## reduced-density amorphous InGaZnO4 (ρ = 5.24 g cm⁻³), Zn atom (bonded to 4 O at 1.95 to 2.03 Å), defect-free, melt-quenched sample 6
HSE06 on r²SCAN geometries results
remark: such values missed their lab check; a learned potential made the glass; the sign means little, as η is near 1
nuclear quadrupole coupling constant C_Q of ⁶⁷Zn: -14.2 MHz

## amorphous In-Ga-Zn oxide (In:Ga:Zn = 1:2:1), Zn atom (with a share of the trapped electrons; neighbours O at 1.98, 2.12 and 2.18 Å; nearest metal Zn at 2.47 Å; 3.6 Å from the defect) at interstitial H (charge -1; as a hydroxyl; nearest metals Ga at 2.5 Å, Ga at 2.6 Å, Ga at 2.6 Å, In at 2.7 Å and Ga at 3.4 Å)
HSE06 on r²SCAN geometries results
remark: such values missed their lab check; a learned potential made the glass; metals trap two of the electrons, and in HSE06 such forms are almost never as stable as charge +1; includes a lasting rearrangement of the glass; the sign means little, as η is near 1
nuclear quadrupole coupling constant C_Q of ⁶⁷Zn: 28.6 MHz
EFG tensor asymmetry: 0.92

## amorphous In-Zn-O with In:Zn = 1:1, Zn atom (bonded to 4 O and 1 H; to 4 O without the defect; 2.17 Å from the defect) at an O vacancy holding one H (charge +1; as H on metal; the missing O was bonded to 1 In and 3 Zn; nearest metals Zn at 1.9 Å, Zn at 2.0 Å, Zn at 2.2 Å, In at 2.4 Å and Zn at 3.0 Å)
HSE06 on r²SCAN geometries results
remark: such values missed their lab check; a learned potential made the glass
nuclear quadrupole coupling constant C_Q of ⁶⁷Zn: -13.9 MHz

## amorphous In-Zn-O with In:Zn = 1:3, Zn atom (bonded to 4 O; 2.39 Å from the defect) at interstitial H (charge +1; as a hydroxyl; nearest metals Zn at 2.4 Å, Zn at 2.4 Å, Zn at 2.5 Å, Zn at 2.9 Å and Zn at 2.9 Å)
HSE06 on r²SCAN geometries results
remark: such values missed their lab check; a learned potential made the glass
nuclear quadrupole coupling constant C_Q of ⁶⁷Zn: -20.0 MHz

## amorphous In-Zn-O with In:Zn = 5:1, Zn atom (bonded to 4 O; 3.99 Å from the defect) at an O vacancy (charge +2; the missing O was bonded to 4 In; nearest metals In at 2.1 Å, In at 2.2 Å, In at 2.4 Å, In at 2.8 Å and In at 3.6 Å)
LAK on r²SCAN geometries results
remark: such values missed their lab check; a learned potential made the glass
nuclear quadrupole coupling constant C_Q of ⁶⁷Zn: -18.0 MHz

## amorphous InGaZnO_x (In/Ga/Zn molar ratio 5/1/6), Zn atom (bonded to 4 O; 2.30 Å from the defect) at an O vacancy holding one H (charge -1; as H on metal; the missing O was bonded to 1 In, 1 Ga and 2 Zn; nearest metals Zn at 1.9 Å, Ga at 1.9 Å, In at 2.2 Å, Zn at 2.3 Å and Zn at 3.4 Å)
DFT-r2SCAN results
remark: such values missed their lab check; a learned potential made the glass; it may ionize in a larger cell; metals trap two of the electrons, and in HSE06 such forms are almost never as stable as charge +1
nuclear quadrupole coupling constant C_Q of ⁶⁷Zn: 34.5 MHz
EFG tensor asymmetry: 0.63

## amorphous InGaZnO_x (In/Ga/Zn molar ratio 1/3/6), Zn atom (bonded to 4 O; 3.45 Å from the defect) at interstitial H (charge -1; as H on metal; nearest metals Ga at 1.6 Å, Zn at 2.0 Å, Zn at 2.1 Å, Zn at 3.2 Å and Zn at 3.3 Å)
DFT-r2SCAN results
remark: such values missed their lab check; a learned potential made the glass; usually not the lowest form at this charge
nuclear quadrupole coupling constant C_Q of ⁶⁷Zn: -13.3 MHz
EFG tensor asymmetry: 0.86

## amorphous InGaZnO_x (In/Ga/Zn molar ratio 2/1/3), Zn atom (bonded to 4 O; 3.66 Å from the defect) at an O vacancy (charge +2; the missing O was bonded to 2 In, 1 Ga and 1 Zn; nearest metals In at 2.2 Å, Ga at 2.3 Å, In at 2.3 Å, Zn at 2.9 Å and Zn at 3.4 Å)
DFT-r2SCAN results
remark: such values missed their lab check; a learned potential made the glass; includes a lasting rearrangement of the glass
nuclear quadrupole coupling constant C_Q of ⁶⁷Zn: 18.2 MHz
EFG tensor asymmetry: 0.70

## amorphous InGaZnO_x (In/Ga/Zn molar ratio 4/2/3), Zn atom (bonded to 4 O at 1.89 to 2.11 Å), defect-free, melt-quenched sample 5
LAK on r²SCAN geometries results
remark: such values missed their lab check; a learned potential made the glass
nuclear quadrupole coupling constant C_Q of ⁶⁷Zn: -21.3 MHz

## amorphous InGaZnO_x (In/Ga/Zn molar ratio 5/1/3), Zn atom (bonded to 4 O; 2.55 Å from the defect) at an O vacancy holding two H (charge +2; as one H on metal and a hydroxyl; the missing O was bonded to 3 In and 1 Ga; nearest metals Ga at 1.8 Å, In at 2.3 Å, In at 2.3 Å, In at 2.3 Å and In at 3.5 Å)
LAK on r²SCAN geometries results
remark: such values missed their lab check; a learned potential made the glass
nuclear quadrupole coupling constant C_Q of ⁶⁷Zn: 37.5 MHz

## amorphous In-Ga-Zn oxide (In:Ga:Zn = 2:1:2), Zn atom (bonded to 4 O at 1.93 to 2.08 Å), defect-free, quenched sample 3
DFT-r2SCAN results
remark: such values missed their lab check; a learned potential made the glass; the sign means little, as η is near 1
nuclear quadrupole coupling constant C_Q of ⁶⁷Zn: -25.5 MHz
EFG tensor asymmetry: 0.90

## amorphous InGaZnO_x (In/Ga/Zn molar ratio 3/1/1), Zn atom (bonded to 4 O; 3.85 Å from the defect) at interstitial H (charge -1; as H on metal; nearest metals In at 1.9 Å, In at 1.9 Å, Ga at 2.7 Å, Zn at 3.0 Å and Zn at 3.0 Å)
DFT-r2SCAN results
remark: such values missed their lab check; a learned potential made the glass; usually not the lowest form at this charge; includes a lasting rearrangement of the glass; the sign means little, as η is near 1
nuclear quadrupole coupling constant C_Q of ⁶⁷Zn: 25.8 MHz
EFG tensor asymmetry: 0.95

## amorphous Ga-Zn-O with Ga:Zn = 1:2, Zn atom (bonded to 4 O; 2.62 Å from the defect) at an O vacancy holding one H (charge -1; as H on metal; the missing O was bonded to 2 Ga and 2 Zn; nearest metals Ga at 1.8 Å, Zn at 2.6 Å, Zn at 2.8 Å, Zn at 3.3 Å and Zn at 3.4 Å)
LAK on r²SCAN geometries results
remark: such values missed their lab check; a learned potential made the glass; metals trap two of the electrons, and in HSE06 such forms are almost never as stable as charge +1; includes a lasting rearrangement of the glass; the sign means little, as η is near 1
nuclear quadrupole coupling constant C_Q of ⁶⁷Zn: 24.9 MHz

## amorphous In-Zn-O with In:Zn = 1:2, Zn atom (bonded to 4 O; 3.13 Å from the defect) at an O vacancy (charge +2; the missing O was bonded to 4 In; nearest metals In at 2.1 Å, In at 2.2 Å, In at 2.4 Å, In at 2.8 Å and Zn at 3.0 Å)
DFT-r2SCAN results
remark: such values missed their lab check; a learned potential made the glass; includes a lasting rearrangement of the glass; the sign means little, as η is near 1
nuclear quadrupole coupling constant C_Q of ⁶⁷Zn: -12.2 MHz
EFG tensor asymmetry: 0.98

## amorphous Ga-Zn oxide (Ga:Zn = 2:1), Zn atom (bonded to 3 O and 1 H; to 4 O without the defect; 1.80 Å from the defect) at interstitial H (charge -1; as H on metal; nearest metals Ga at 1.6 Å, Zn at 1.8 Å, Ga at 2.9 Å, Ga at 3.2 Å and Zn at 3.2 Å)
LAK on r²SCAN geometries results
remark: such values missed their lab check; a learned potential made the glass; usually not the lowest form at this charge; includes a lasting rearrangement of the glass; the sign means little, as η is near 1
nuclear quadrupole coupling constant C_Q of ⁶⁷Zn: -24.2 MHz

## amorphous InGaZnO_x (In/Ga/Zn molar ratio 3/1/2), Zn atom (bonded to 4 O; 3.45 Å from the defect) at an O vacancy (charge 0; the missing O was bonded to 2 In and 1 Ga; nearest metals In at 1.5 Å, In at 1.6 Å, Ga at 2.9 Å, Ga at 3.1 Å and In at 3.4 Å)
DFT-r2SCAN results
remark: such values missed their lab check; a learned potential made the glass; it may ionize in a larger cell; includes a lasting rearrangement of the glass
nuclear quadrupole coupling constant C_Q of ⁶⁷Zn: 24.7 MHz
EFG tensor asymmetry: 0.58

## amorphous InGaZnO_x (In/Ga/Zn molar ratio 2/3/1), Zn atom (bonded to 4 O; 3.79 Å from the defect) at an O vacancy (charge 0; the missing O was bonded to 1 In and 2 Ga; nearest metals In at 1.4 Å, Ga at 2.0 Å, Ga at 2.5 Å, Zn at 3.5 Å and Ga at 3.5 Å)
LAK on r²SCAN geometries results
remark: such values missed their lab check; a learned potential made the glass
nuclear quadrupole coupling constant C_Q of ⁶⁷Zn: 17.8 MHz

## amorphous InGaZnO_x (In/Ga/Zn molar ratio 2/1/1), Zn atom (bonded to 5 O; to 4 O without the defect; 2.67 Å from the defect) at interstitial H (charge -1; as H on metal; nearest metals Zn at 1.7 Å, In at 1.9 Å, In at 2.6 Å, Zn at 2.7 Å and In at 3.0 Å)
DFT-r2SCAN results
remark: such values missed their lab check; a learned potential made the glass; usually not the lowest form at this charge
nuclear quadrupole coupling constant C_Q of ⁶⁷Zn: -22.7 MHz
EFG tensor asymmetry: 0.25

## amorphous In-Ga-Zn oxide (In:Ga:Zn = 1:3:2), Zn atom (bonded to 4 O at 1.87 to 2.06 Å), defect-free, quenched sample 3
r²SCAN with semicore states results
remark: such values missed their lab check; a learned potential made the glass
nuclear quadrupole coupling constant C_Q of ⁶⁷Zn: 27.6 MHz

## amorphous Ga-Zn-O with Ga:Zn = 1:5, Zn atom (bonded to 4 O at 1.89 to 2.03 Å), defect-free, melt-quenched sample 1
r²SCAN with semicore states results
remark: such values missed their lab check; a learned potential made the glass
nuclear quadrupole coupling constant C_Q of ⁶⁷Zn: -6.0 MHz

## amorphous InGaZnO_x (In/Ga/Zn molar ratio 1/1/2), Zn atom (bonded to 5 O; 3.46 Å from the defect) at interstitial H (charge +1; as a hydroxyl; nearest metals Zn at 2.5 Å, Zn at 2.6 Å, Zn at 2.6 Å, Zn at 2.9 Å and Zn at 3.0 Å)
DFT-r2SCAN results
remark: such values missed their lab check; a learned potential made the glass; includes a lasting rearrangement of the glass
nuclear quadrupole coupling constant C_Q of ⁶⁷Zn: 17.9 MHz
EFG tensor asymmetry: 0.46